Simulation summary

Formula; Theory; Remark; Result
I-42m Cu2CdSnS4(001) on P63mc InN(10-10); r2SCAN+rVV10 with HSE06 band edges; -; "VBO (film relative to the substrate) 0.31 eV; CBO (film relative to the substrate) 0.70 eV"
P42/mnm MnO2(101) on R-3 NiTiO3(0001); r2SCAN+rVV10 with HSE06 band edges; -; "VBO (film relative to the substrate) -0.42 eV; CBO (film relative to the substrate) -2.81 eV"
F4̄3m CdS (100) deposited on Pnma Sb₂S₃ (100); r2SCAN+rVV10 with HSE06 band edges; -; "VBO (film relative to the substrate) 0.15 eV; CBO (film relative to the substrate) 0.47 eV"
P4₁2₁2 TeO₂ (100) deposited on P2/c ScNbO₄ (010); r2SCAN+rVV10 with HSE06 band edges; -; "VBO (film relative to the substrate) 0.97 eV; CBO (film relative to the substrate) -0.05 eV"
Cmc2₁ HfGeTe₄ (010) deposited on P4̄m2 InGaSb₂ (100) [zincblende (110)]; r2SCAN+rVV10 with HSE06 band edges; -; "VBO (film relative to the substrate) 0.29 eV; CBO (film relative to the substrate) 0.83 eV"
I4/mmm Dy₂O₂Te (103) deposited on P4̄m2 AlGaAs₂ (100) [zincblende (110)]; r2SCAN+rVV10 with HSE06 band edges; 4f levels left out; "VBO (film relative to the substrate) -0.72 eV; CBO (film relative to the substrate) -0.81 eV"
F4̄3m BAs (111)B deposited on Fd3̄m Ge (111); r2SCAN+rVV10 with HSE06 band edges; -; "VBO (film relative to the substrate) -0.50 eV; CBO (film relative to the substrate) 0.58 eV"
Pm3̄m BaSnO₃ (100) deposited on Fm3̄m CaO (100); r2SCAN+rVV10 with HSE06 band edges; -; "VBO (film relative to the substrate) -0.67 eV; CBO (film relative to the substrate) -3.40 eV"
P42/nmc ZrO2(100) on Pnma ScAlO3(001); r2SCAN+rVV10 with HSE06 band edges; -; "VBO (film relative to the substrate) -0.34 eV; CBO (film relative to the substrate) -1.18 eV"
Fm3̄m Na₂Te (110) deposited on P2/c InTaO₄ (010); r2SCAN+rVV10 with HSE06 band edges; -; "VBO (film relative to the substrate) 2.24 eV; CBO (film relative to the substrate) -0.40 eV"
F4̄3m CdS (100) deposited on F4̄3m GaAs (100), coincidence cell 2; HSE06; -; VBO (film relative to the substrate) -1.17 eV
I4/mmm Ba₄As₂O (001) deposited on P4̄m2 AlGaAs₂ (001) [zincblende (100)]; r2SCAN+rVV10 with HSE06 band edges; -; "VBO (film relative to the substrate) 0.20 eV; CBO (film relative to the substrate) -0.42 eV"